{"compound": "La8Sc7SbO24", "space_group": "P-1", "method": "hybrid DFT (HSE06)", "formation energy [eV atom⁻¹]": -3.5}
{"compound": "In7Ga8Al16CrO48", "space_group": "C2", "method": "hybrid DFT (HSE06)", "computed energy band gap [eV]": 3.6}